When Ti3Si2 (P63mc) is calculated with DFT (LDA), the shear modulus is 98 GPa and the Young's modulus E is 244 GPa. We ran r2SCAN+D4 on Ga2 S2 Sb1 (P-3, #147) and found that its ΔH_f is -0.6 eV atom⁻¹. We ran r2SCAN+rVV10 on NaAgAl2(CO3)2(OH)4 (C2/m, #12) and found that its volume per atom is 10 A^3/atom. When Pb1 Se2 Sr1 (100) (Fd-3m, #227) is calculated with DFT-r2SCAN, the E_vac − E_VBM is 4.6 eV. We ran r2SCAN+rVV10 on Ba2 H4 Pd1 (012) (P1, #1) and found that its γ_surf is 0.7 J/m2. We ran DFT-r2SCAN on the (010) surface of LaNiInH2 (Amm2) (no spin) and found that its vacuum work function is 2.8 eV. We ran DFT-r2SCAN on a neutral O vacancy defect in Ag8 O27 Ru8 (C222, #21) (O-rich regime) and found that its formation energy E_f is 0.3 eV. When TeO3 (α) is measured, the density is 5.08 g/cm³. When tellurium trioxide (Pnma, #62) is calculated with DFT-r2SCAN, the ρ is 6.22 g/cc, the E_compound − E_competing phases is 17 meV per atom and the cohesion energy is 3.62 eV atom⁻¹. When the (001) surface of Nb2Ni8TlSb2 (I4/mmm) (no spin) is calculated with DFT-r2SCAN, the γ_surf is 0.3 J/m2. When Hf1 O25 Ta9 (P-1, #2) is calculated with DFT-r2SCAN (remark: the magnetic order is undecided), the net magnetization is 0.0 Bohr magnetons per atom. We ran r2SCAN+rVV10 on yttrium(III) telluride (R-3m, #166) and found that its bulk modulus B_0 is 27 GPa. We ran r2SCAN+D4 on Cu1 Te4 Th1 Y1 (P2/m, #10) and found that its shear modulus is 14 GPa and its Young's modulus E is 36 GPa. When In26 Li1 P26 W1 (110) (F-43m, #216) is calculated with DFT-r2SCAN (remark: may be polar), the γ_surf is 0.7 J/m2. When Mo1 Ni2 Ta3 (100) (Fmm2, #42) (spin polarization neglected) is calculated with DFT-r2SCAN, the vacuum work function is 4.3 eV. We ran DFT-r2SCAN on Fe2 Ge1 Si1 Zr2 (Pmma, #51) and found that its largest atomic magnetic moment is 2.68 μB, its saturation magnetic polarisation J_s is 0.60 T, its Fermi-level spin polarization magnitude is 4 % and its energy gain of the FM state over the most stable alternative spin configuration is 17 meV per magnetic atom. When Po1 Ra1 (100) (Fm-3m, #225) is calculated with r2SCAN+rVV10, the EA (semi-local DFT) is 2.42 eV and the IE (semilocal DFT) is 4.41 eV. When Ni3 Ti1 (P63/mmc, #194) is calculated with DFT-r2SCAN, the bulk modulus B_0 is 214 GPa. We ran DD-r2SCANH with spin-orbit coupling on Cd3 Cl16 Zn7 (P-1, #2) and found that its calculated electronic band gap is 4.3 eV. We ran DFT-r2SCAN on C2 Mo1 Zr1 (P63/mmc, #194) and found that its bulk modulus B_0 is 294 GPa. We ran DFT-r2SCAN on ZrGa2 (Cmmm) and found that its net magnetization is 0.0 Bohr magnetons per atom. We ran r2SCAN+rVV10 on Bi30 Gd1 La1 O16 Se32 (Pm, #6) and found that its volume per atom is 24 A^3/atom. When TiTa3Ni2 (Fmm2) is calculated with DFT-r2SCAN, the bulk modulus B_0 is 211 GPa. We ran DFT-r2SCAN on Ni5As4S2 (P-3m1) and found that its ΔH_f is -0.3 eV atom⁻¹. When ZnInGa2AsS4 (P1) is calculated with DFT-HSE06, the calculated electronic band gap is 2.7 eV.